crystal, space group, case, theory, remark, result
CoPt2, I41/amd, -, r²SCAN, -, magnetic moment 0.94 Bohr magnetons per atom
Cu2Mg3Rh, -, "slab model of the (110) surface, about 9 Å thick, with In for the outermost Mg", PBEsol, -, theoretical bandgap energy 0.00 eV
rhombohedral HHfITe, R3m, "two-dimensional (2D) nanosheet, 2 layers", rVV10, -, electron band mass 1.23 m_0
cubic CoPTe, P2_13, -, PBEsol, -, bulk modulus 142 GPa
WCoPt, Imm2, "(010) surface, 9.2 Å film", r²SCAN, -, magnetic moment 0.40 Bohr magnetons per atom
MgCd2SSe2, Immm, "(100) surface, 7.8 Å film", PBEsol, -, surface energy γ 0.61 J m-2
orthorhombic Cu2GeSe3, -, "Sb at the Se position (next to 3 Cu and 1 Ge), 1 in 15", r²SCAN, -, "near-Fermi-level density of states (DOS, window half-width ≈ 0.4 eV) 0.237 states/eV per atom"
cubic GeMg2, -, -, PBEsol, -, atomic volume 21.5 A^3/atom
monoclinic O6Sc3Zr, P2_1/m, "Br at the O position (site 2 of 6), 1 in 24", PBEsol, -, "near-Fermi-level density of states (DOS, window half-width ≈ 0.4 eV) 0.149 states/eV per atom"
cubic IrScYZn, F-43m, "(110) surface, 4.7 Å film", optB88-vdW, doubtful: it includes the strain energy of another functional's geometry, surface energy γ 1.36 J m-2
triclinic C3Hf2Zr2, P-1, "B at the C position (next to 3 Hf and 3 Zr), 1 in 12", r²SCAN, -, "near-Fermi-level density of states (DOS, window half-width ≈ 0.4 eV) 0.312 states/eV per atom"
hexagonal AgSn3Zr5, P6_3/mcm, "neutral Sn monovacancy, 36-atom cell, from the pure elements", PET-OMat-S (machine-learned potential), -, defect formation energy 3.48 eV
tetragonal BiGa2Sn2, P4/mbm, "(100) surface, 8.5 Å film", HSE06, doubtful, "near-Fermi-level density of states (DOS, window half-width ≈ 0.2 eV) 0.323 states/eV per atom"
triclinic ordered HfTa1.5Nb0.5C3, P-1, "neutral C interstitial, 24-atom cell", r²SCAN, -, largest displacement magnitude among host-lattice atoms 0.331 Å
rhombohedral Co3Ge2Zn2, R-3m, "Rh at the Co position (11-fold site), 1 in 12", r²SCAN, -, lattice constant a 3.993 Å; lattice constant c 19.48 Å; average distance from the impurity site to the 11 nearest atoms 2.590 Å; relative change in mean atomic volume 1.640 %
CsRb2YI6, R3, "Te substituting for I (site 1 of 2), 1 in 18", r²SCAN, -, net spin magnetic moment per cell 1 μB; maximum spin magnetic moment on a single atom 0.585 μB